Calculated properties

Ba<sub>2</sub>AsVO<sub>6</sub> (space group Amm2, #38) by HSE06 (remark: doubtful: the k-mesh, or the interpolation on it, may be too coarse) -> maximum spin magnetic moment on a single atom 0.543 Bohr magnetons
AlTiPr<sub>2</sub>O<sub>6</sub> (space group R-3, #148), uniaxial strain ∥ [0001]: -0.5% by r²SCAN -> total magnetic moment per atom 0.50 Bohr magnetons per atom
LiGaSe2 (space group I-42d) by PBEsol+D3 -> electron band mass 0.23 m₀
RuCoPdNi (space group Pmmm) by GGA-PBE -> mean density of states in a window of roughly ±0.2 eV centred on E<sub>F</sub> 1.308 states/eV per atom, average Fermi velocity 2.563 10⁵ m/s, electron spin polarization in an energy window around E<sub>F</sub> -17.36 %, maximum spin magnetic moment on a single atom 1.830 Bohr magnetons